Computed values

At the LDA level, γ-copper(I) bromide (starting from the zincblende phase) shows a formation energy per atom of -0.43 eV/atom. Experiment gives it a formation enthalpy of -25.3 kcal/mol, or -0.549 eV/atom (298 K).

At the PBE level, Ge4SSe2Te [Cm] shows a formation energy per atom of -0.21 eV/atom.

According to SCAN, HfSiC2 [P6_3mc] (remark: doubtful: it includes the strain energy of another functional's geometry) has a formation energy per atom of -0.19 eV/atom.

According to r2SCAN, CdSe [P63/mmc] has a formation energy per atom of -0.66 eV/atom. Measurements on CdSe (hexagonal, P63mc) find a formation enthalpy of -144.8 kJ/mol (298 K).

According to PBE+rVV10L, TiSn2S6 [P-3m1] has a formation energy per atom of -0.75 eV/atom.

According to PBEsol, BaLiTeF [P4/nmm] has a formation energy per atom of -2.35 eV/atom.

According to PBEsol, ordered Ga0.4Al0.6P [Imm2] has a formation energy per atom of -0.50 eV/atom.

According to PBE, Li3Ni11As7 [Pm] has a formation energy per atom of -0.40 eV/atom.

At the PBEsol level, FeNiO2 [P4/mmm] shows a formation energy per atom of -0.72 eV/atom.

According to r2SCAN, Hf3Nb3C2N4 [C2/m] (ordered, space group C2/m, 50% unlike pairs) has a formation energy per atom of -1.42 eV/atom.

At the revTPSS level, ordered MoS1.5Se0.5 [P3m1] (remark: doubtful: it includes the strain energy of another functional's geometry) shows a formation energy per atom of -0.84 eV/atom.

At the PBE level, GeBiSbS4 [I-4m2] shows a formation energy per atom of -0.18 eV/atom.

At the PBE+U level, Pb2CrGaO5 [Ima2] shows a formation energy per atom of -1.85 eV/atom.

At the PBE+U level, Pb2MnMoO6 [C2/m] shows a formation energy per atom of -1.85 eV/atom.

According to PBE, Ba2NbSnO6 [P4/mmm] has a formation energy per atom of -2.50 eV/atom.

According to PBEsol, VGeSi [I4mm] has a formation energy per atom of -0.35 eV/atom.

According to LDA, WNbS3Se [Cm] (remark: doubtful: it includes the strain energy of another functional's geometry) has a formation energy per atom of -1.16 eV/atom.

At the PET-OMat-S (machine-learned potential) level, α-silicon nitride [P31c] shows a formation energy per atom of -1.16 eV/atom. In the lab, it shows a formation enthalpy of -828.9 kJ/mol (α).

At the LAK level, RuVO4 [P21/c] (remark: doubtful: it includes the strain energy of another functional's geometry) shows a formation energy per atom of -1.80 eV/atom.

At the PBEsol level, Sr2ZrTiO6 [P4/mmm] shows a formation energy per atom of -3.31 eV/atom.

At the PET-OMat-S (machine-learned potential) level, VMoGe2Si2 [F222] shows a formation energy per atom of -0.26 eV/atom.

At the r2SCAN level, Ag2TiMoO6 [P4/mmm] shows a formation energy per atom of -1.80 eV/atom.

According to PW91, Li2TaSbO6 [R3] (remark: doubtful: it includes the strain energy of another functional's geometry) has a formation energy per atom of -2.21 eV/atom.

At the RPBE level, silver tetrafluoroborate [Cmcm] (remark: doubtful: it includes the strain energy of another functional's geometry) shows a formation energy per atom of -2.25 eV/atom.

According to PBE+D3, Ba3Sn2 [P4_32_12] (remark: doubtful: it includes the strain energy of another functional's geometry) has a formation energy per atom of -0.64 eV/atom.

According to PBE, ordered AuAl1.25Ga0.75 [P-42m] (ordered, space group P-42m, 42% unlike pairs) has a formation energy per atom of -0.36 eV/atom.

According to r2SCAN, LaRu3Si2 [P6/mmm] has a formation energy per atom of -0.67 eV/atom.

At the revTPSS level, Sn2HfZrO6 [P4/mmm] (remark: doubtful: it includes the strain energy of another functional's geometry) shows a formation energy per atom of -2.42 eV/atom.

At the PBE level, BaHgSe2 [R-3m] shows a formation energy per atom of -1.09 eV/atom.

According to PBE, K2LuAgI6 [Fm-3m] (remark: doubtful: it includes the strain energy of another functional's geometry) has a formation energy per atom of -1.23 eV/atom.

According to r²SCAN+rVV10, GeSb2S4 [R-3m] (remark: doubtful: it includes the strain energy of another functional's geometry) has a formation energy per atom of -0.12 eV/atom.

At the vdW-DF level, B3 lithium chloride shows a formation energy per atom of -2.09 eV/atom. In experiments on LiCl (Fm-3m), the formation enthalpy is -408.27 kJ/mol (powder, 298.15 K, solution calorimetry).